## GaTeBr (010) surface (space group No. 58)
r²SCAN+rVV10 results
ionization potential: 6.59 eV

## Mg₃V₄(PO₄)₆ (space group No. 2), v_V× center
r²SCAN+U results
change of the net moment by a vacancy: 1 μB

## Ag₃₂Sn₇MoSe₃₂ (space group No. 8)
r²SCAN+rVV10 results
bulk modulus: 42 GPa

## ZrMnPd₆ (space group No. 123)
r²SCAN results
remark: the magnetic order is undecided
largest atomic moment: 4.26 μB
magnetisation: 0.43 T
size of the spin polarisation at Fermi level: 7 %
lead of parallel spins over the best other order: -2 meV per magnetic atom

## Zr₂B (space group No. 140)
r²SCAN, harmonic results
lowest optical phonon at Γ (negative if imaginary) by r2SCAN: -324 cm⁻¹
highest phonon at Γ without the LO shift by r2SCAN: 409 cm⁻¹
lowest phonon among the waves that double the cell (negative if imaginary) by r2SCAN: -285 cm⁻¹
most imaginary phonon (negative, or 0 if there is none) by r2SCAN: -324 cm⁻¹
top of the phonon spectrum by r2SCAN: 428 cm⁻¹

## Ca₂Pd₂Ge (111) surface (space group No. 43)
r²SCAN results
adsorption energy of O by r2SCAN: -2.06 eV
adsorption energy of CO by r2SCAN: -1.90 eV
adsorption energy of O less that of CO by r2SCAN: -0.16 eV

## Hf3B3C (space group Cmcm), (111) surface
r²SCAN results
work function: 3.80 eV

## Er2Mo3Si4 (space group P21/c)
r²SCAN results
volume: 16.5 Å³/atom